Ag8PdZnAl2 (P4mm), middle pair
functional: r²SCAN
near-Fermi-level density of states (DOS, window half-width ≈ 0.4 eV): 0.283 states/eV per atom